Calculated properties

Task: estimate the rev-vdW-DF2//r²SCAN+rVV10 result for a neutral Y atom on In's site in clean InN(0001)-2×2 with In adatoms (1.30 nm² cell) (remark: r2SCAN+rVV10 missed its lab check; its electronic state is in doubt).
Answer: 5th-layer-to-adatom segregation energy (negative if favourable) 3.26 eV, segregation energy from the fifth atomic plane to a site in the topmost plane that bears an adatom (negative means favourable) 0.17 eV, segregation energy to a threefold site of the outermost atomic layer from the fifth (negative values favor segregation) -0.11 eV and seg. energy (5th → 3rd atomic plane, negative if the 3rd is preferred) -0.15 eV

Q: What does HSE06-D3(BJ)//r²SCAN+rVV10 give for a neutral Y atom on Ga's site in 2×2 Ga adatom structure of clean GaN(0001) (1.05 nm² supercell) (remark: r2SCAN+rVV10 missed its lab check; includes a rearrangement of the surface; the dopant has lost some of that site's bonds)?
A: The 5th-layer-to-adatom segregation energy (negative if favourable) is 1.75 eV.